InGaZnO4 (amorphous, low density, 5.24 g/cm³), O atom (bonded to 3 In and 1 Zn; 3.21 Å from the defect) at an O vacancy holding two H (charge +2; as one H on metal and a hydroxyl; the missing O was bonded to 2 In and 1 Ga; nearest metals Ga at 1.8 Å, In at 2.3 Å, In at 2.4 Å, Ga at 3.2 Å and In at 3.4 Å) / r2SCAN (remark: not checked against measurements; a learned potential made the glass; without the cell's charged background, about 0.2 eV higher per unit of positive charge; with the core hole its sign may differ) / initial-state oxygen 1s core-electron binding energy minus its mean value in the film without defects 0.72 eV / O 1s binding energy shift in the initial-state approximation, relative to the same atom without the defect 0.26 eV
amorphous InGaZnO_x (In/Ga/Zn molar ratio 1/1/2), O atom (bonded to 4 In; 2.77 Å from the defect) at an O vacancy holding one H (charge +1; as H on metal; the missing O was bonded to 2 In and 2 Zn; nearest metals Zn at 1.8 Å, In at 2.1 Å, In at 2.3 Å, Zn at 2.5 Å and In at 3.1 Å) / r2SCAN (remark: not checked against measurements; a learned potential made the glass; without the cell's charged background, about 0.2 eV higher per unit of positive charge; with the core hole its sign may differ) / initial-state oxygen 1s core-electron binding energy minus its mean value in the film without defects 0.01 eV / O 1s binding energy shift in the initial-state approximation, relative to the same atom without the defect 0.33 eV
amorphous InGaZnO_x (In/Ga/Zn molar ratio 10/1/1), O atom (bonded to 3 In and 1 Zn; 3.59 Å from the defect) at interstitial H (charge +1; as a hydroxyl; nearest metals In at 2.5 Å, In at 2.6 Å, Zn at 2.8 Å, In at 3.1 Å and Ga at 3.3 Å) / r2SCAN (remark: not checked against measurements; a learned potential made the glass; without the cell's charged background, about 0.2 eV higher per unit of positive charge; with the core hole its sign may differ) / initial-state oxygen 1s core-electron binding energy minus its mean value in the film without defects 0.34 eV / O 1s binding energy shift in the initial-state approximation, relative to the same atom without the defect 0.03 eV